O vacancy close to the Ge(001)/GeO2 interface, 0.6 Å into the amorphous GeO2 from interface 1, total charge 0, reaction: among the atoms of Ge-Ge + NH3, a step that breaks N-H and forms Ge-H; RPBE (remark: one path at one site in one model; a more direct path may be much lower; an end point may not be fully relaxed; not checked against measurements); ETS − E(site⁰) − E(NH3, gas): 0.68 eV